DFT results

Formula & Symmetry & Case & Method & Remark & DOS within ~0.4 eV of E_F [states/eV per atom] \\
\hline
orthorhombic Y₂AlSi₂ & Immm, orthorhombic & Ga substituting for Si, with 10% gallium & r²SCAN & - & 0.438 \\
hexagonal niobium(IV) selenide & P6₃/mmc, hexagonal & neutral Nb vacancy, 24-atom host supercell & GGA-PBE & - & 0.599 \\
SiC & C2 & neutral Si-on-C antisite (site 3 of 3), 30-atom cell & GGA-PBEsol & - & 0.164 \\
YTiGe & P4/nmm & neutral Y interstitial, 24-atom cell & GGA-PBEsol & - & 0.908 \\
tetragonal dititanium carbide & I4₁/amd, tetragonal & P substituting for C, sublattice concentration 1/8 & RPBE & - & 0.595 \\
orthorhombic In₃AlSb₃As & Pmmm, orthorhombic & Cd substituting for In (site 2 of 2), with 8.33% cadmium & GGA-PBE & - & 0.519 \\
monoclinic Hf₅ZrN₆ & C2/m, monoclinic & Se substituting for N (next to 5 Hf and 1 Zr), with 16.7% selenium & revPBE & - & 0.333 \\
hexagonal TaNbN₂ & P6̄, hexagonal & - & r²SCAN & doubtful & 0.117 \\
orthorhombic Cu₂Al₃ & Immm, orthorhombic & - & PBE+D4 & - & 0.351 \\
hexagonal Zr₂Mo₂C₃Si & P6₃mc, hexagonal & Sc substituting for Zr (6-fold site), with 8.33% scandium & GGA-PBEsol & - & 0.372 \\
hexagonal yttrium disilicide & - & Ge substituting for Si, with 25% germanium & GGA-PBE & - & 0.504 \\
orthorhombic W₂HfSnS₈ & Pmm2, orthorhombic & - & r²SCAN & - & 0.370 \\